Computed values

trigonal BiGaWO6 [P312, No. 149] by r2SCAN => electron effective mass m* 0.74 m_0
intermetallic MgCdY$_6$Zn$_4$ [P4/mmm, #123] by MS-PBEl => N(E) within ~0.4 eV of E$_F$ 0.812 states/eV per atom
GaCoF$_6$ (gallium cobalt fluoride) [R$\bar{3}$, #148] by PET-OMat-S (machine-learned potential) => atomic volume 12.5 Å³ per atom
intermetallic Rh$_2$CoIn [I4/mmm, #139] by vdW-DF2 => atomic volume 16.4 Å³ per atom